We ran GGA-PBEsol on a neutral Ga vacancy (site 2 of 3) in La2PdNi3Ga4 [P-4m2] (30-atom cell, from the pure elements) and found that its formation energy is 2.3 eV.
We ran GGA-PBEsol on Te replacing Pt (Te(Pt)) in PtCoO2 delafossite (substituted fraction x = 1/7) and found that its density of states within about 0.4 eV of the Fermi level is 0.385 states/eV per atom.
We ran r²SCAN on a neutral Ga vacancy defect (v(Ga)) (site 6 of 6) in InGa6P2As5 [Cm, no. 8] (42-site supercell, all Δμ = 0 relative to the elemental phases) (remark: doubtful) and found that its formation energy is 3.8 eV.
When Ti3VPdSi3 [Pm, no. 6] is calculated with GGA-PBEsol, the density of states within about 0.4 eV of the Fermi level is 0.882 states/eV per atom.
When the (001) surface plane of NdTeCl [P4/nmm, no. 129] (8.0 Å thick) is calculated with HSE, the ionization potential is 6.4 eV.
We ran PBEsol+DMFT on RhCo2NiAg2 [P1, no. 1] and found that its largest lasting moment of a d shell in the paramagnet is 1.369 μB, its largest instantaneous moment of a d shell is 1.795 μB and its mass enhancement of the quasiparticles is 3.304.
When ZrTa2MoS8 [Pmm2, no. 25] is calculated with rVV10, the density of states within about 0.4 eV of the Fermi level is 0.484 states/eV per atom, the spin polarisation near the Fermi level is 11.22 % and the largest spin moment on one atom is 0.302 μB.
We ran LDA on Au replacing Hf (Au(Hf)) in Hf2S [P63/mmc, no. 194] (substituted fraction x = 1/16) (remark: doubtful: it includes the strain energy of another functional's geometry) and found that its substitution energy is 1.1 eV.